{"formula": "AlOs", "sg": "No. 221", "case": "diffusion of interstitial P, highest saddle point for 3D diffusion, P coordinated by 3 Al and 6 Os, host Al displaced from lattice sites", "xc": "r²SCAN", "shortest phosphorus-aluminum distance [Å]": 2.07, "shortest phosphorus-osmium distance [Å]": 2.14, "d(P–V_Al) with the vacancy at the nearest ideal Al site [Å]": 1.07, "P hop length [Å]": 2.12}